Simulation summary

According to HSE06, CuB₉N₉I [P3] has a theoretical band gap E_g of 3.14 eV. According to r²SCAN+U, CsWCl₅ [P4/m] has a volume per atom of 33.1 Å3/atom. According to r2SCAN, AgCuB2S4 [I-4] has a formation energy from the elements of -0.35 eV per atom. At the r²SCAN+rVV10 level, V8O7Cl2 [P-3m1] shows a volume per atom of 11.3 Å3/atom.